Simulation summary

- TaLi$_{2}$SbO$_{6}$ (#146): PBEsol (remark: without LO-TO splitting) highest zone-center phonon frequency 841 cm-1
- Ru5Rh (Pmm2), +4.5% uniaxial strain along [100]: PBE longest distance from Ru to its first shell of neighbours 2.845 Å, mean transverse strain -1.028 %
- rock-salt PbSe, (001) plane strained biaxially by +1.6%, remaining dimensions unchanged: PBE (remark: without LO-TO splitting) highest zone-center phonon frequency 29 cm-1; vs observed: unstrained PbSe (rock-salt, Fm-3m): zone-centre TO phonon = 5.5 meV
- AlGa$_{2}$In$_{3}$Sb$_{6}$ (#156): PBE volume 33.7 Å³/atom